Task: estimate the HSE06 result for the (V_O + Al_Sn) complex in tetragonal rutile SnO₂ (charge +2, spin 1/2, about Cs symmetry, nucleus: Sn with 6 O at 2.04 to 2.13 Å, 4.61 Å from the atom with the most spin, mean of 2 alike).
Answer: net spin on the atom (in its Voronoi cell) 0.000 electrons, net s spin on the atom (in its PAW sphere) -0.001 electrons and net d spin on the atom (in its PAW sphere) 0.001 electrons

Task: estimate the PBE0-D3(BJ)//ωB97X-D3(BJ) result for the gas-phase dissociative ionization e⁻ + c-C4H3F5 → C4H3F4⁺ (SMILES F[C]1CC(F)C1(F)F) + F + 2 e⁻ (parent molecule: 1,1,2,2,3-pentafluorocyclobutane).
Answer: thermochemical threshold energy at 0 K 13.48 eV